First-principles data

PBE gives Al on Al(100), at 320 K and 2 ML/s a terrace diffusion barrier of 0.429 eV and a downward interlayer diffusion barrier of 0.416 eV.

r2SCAN+rVV10 predicts that Y2O2(SeO3) (P2_1/m, monoclinic) has a formation energy of -2.84 eV atom⁻¹.

r2SCAN+rVV10 gives LaIrSb (Pnma, orthorhombic) a total magnetic moment per atom of 0.00 Bohr magnetons per atom.

HSE06 gives perovskite KMgH3 a theoretical energy band gap of 3.56 eV.

r2SCAN+U, at the ground state's structure predicts that Sr2PO3N (C2/m, monoclinic) has a Eu²⁺ 5d level depth below the CBM (est.) of 1.22 eV.

r2SCAN+U predicts that TlNiF7 (P2_1, monoclinic) has a D_calc of 6.02 g/cm3 and a formation energy with respect to competing phases of 14 meV atom⁻¹.

PySCF (B3LYP, small basis) gives GeMe(tBu)(NMe2)2, 120 °C a saddle-point energy on oxide of 0.41 eV, a ΔE_rxn on oxide of -0.69 eV and a log10 of the selectivity ratio in favor of oxide of 13.4.

PBEsol gives Mg2Zn5Ge4TeO18 (P3) a hydrogenic donor ionization energy ED of 21.67 meV, an effective Bohr radius of a hydrogenic donor of 23.7 Å and a static relative permittivity εr screening a point charge of 14.0.